Calculated properties

1. the aqueous equilibrium [Ta(H3SiO4)(OH)4(H2O)] + H4SiO4 ⇌ [Ta(H3SiO4)2(OH)3(H2O)] + H2O, ligand, in any protonation state: silicate: r2SCAN-D4/SMD//B3LYP-D4 with 12 explicit outer waters (remark: not checked against measurements, and ωB97M-V/SMD's mean absolute error on binding constants is 1.8 log units) log_10 K (25 °C) -2.0
2. amorphous SiO2 with 4.1 OH per nm², surface O atom (bonded to Si, and to C of the adsorbate; 2.2 Å below the adsorbate-free surface's top heavy atom) beside reacted MeCHO (inserted into a surface Si-O bond), coverage 0.69 per nm²: r2SCAN on r2SCAN+rVV10 geometries (remark: one small patch, and a learned potential made the glass; the surface is metastable, as it has a lower form; other products may be lower) Bader effective charge of oxygen in the ground state -1.41 e, Bader charge on O in the core-hole state, including the charge of the hole -0.79 e
3. gas-phase reaction HCHO → CO + H2: transition-state theory on ωB97M-V//PBE0-D3(BJ) with Lindemann falloff (remark: this method missed its lab check on main-group rates) log10 of the pressure-dependent rate constant in s⁻¹ at 300 °C and 100 Pa of N₂ -20.6
4. an isolated pair of neutral He and Cl atoms, lowest electronic state found, spin-unrestricted: scalar-relativistic r2SCAN ⟨S**2⟩ at r = 0.25 Å 0.75, ⟨S**2⟩ at r = 0.3 Å 0.75, ⟨S**2⟩ at r = 0.35 Å 0.75, ⟨S**2⟩ at r = 0.4 Å 0.75, ⟨S**2⟩ at r = 0.45 Å 0.75, ⟨S**2⟩ at r = 0.5 Å 0.75
5. polar orthorhombic (Pca21) Hf0.5Zr0.5O2 with Lu on 12.5% of the cation sites and Nb on 12.5% of the cation sites, stress-free, one quasi-random Hf12Zr12Lu4Nb4O64 cell, single domain, axis 1 the long one and 3 along the polarization as counted from fluorite: r2SCAN (remark: not checked against measurements) second-order elastic constant C44 86 GPa, second-order elastic constant C55 79 GPa, second-order elastic constant C66 120 GPa
6. the aqueous cleavage of the Si-N bond of Si(NH2)3-NHBH2 (a cluster model of SiBN) by acid hydrolysis with H3O⁺, 3 further explicit waters, etchant at 1 mol/L, associative path: DLPNO-CCSD(T)/CBS//B3LYP-D4 plus ωB97M-V/SMD solvation (remark: this method missed its lab check; probably overstates the barrier, as another protonated group would leave first; ωB97M-V's Si-N barriers are far below those from measured etch rates) Gibbs energy of activation at 25 °C taken as the largest increase from the reactants or any preceding minimum 129.5 kJ mol⁻¹, log10(k_Eyring/s⁻¹) per bond at 25 °C with 1 mol/L etchant -9.9
7. the gas-phase dissociation SeO2Cl2 → SeO2Cl + Cl: B2GP-PLYP-D3(BJ)//ωB97X-D3(BJ) (remark: not checked against measurements) bond dissociation energy at 0 K 1.94 eV
8. Mo(110), with half a layer of O in threefold hollows (2×1), C atom (bonded to H, C and N; one of 2 alike) of intact adsorbed imidazole, coverage 0.89 per nm²: RPBE ΔSCF on r2SCAN+rVV10 geometries (remark: not checked against measurements; at best metastable, as a reacted form is lower) core-level C 1s binding-energy shift (relative to C bonded to H, C and N in gaseous imidazole, 1.37 and 1.37 Å from its heavy neighbours, after adding the adsorbate-free surface's work function) -0.34 eV